(Mg, Hf) co-doped layered hexagonal AlN with 8.33% Mg and 8.33% Hf on the cation sites, layers held flat, wz (0001) in-plane lattice, ε∥ = -3%, 1 SQS, Al40Mg4Hf4N48 / HSE06 on r2SCAN+rVV10 geometries (remark: not checked against measurements) / highest filled level relative to the wurtzite film's (aligned at the anions): 1.28 eV / lowest empty level relative to the wurtzite film's (aligned at the anions): 0.56 eV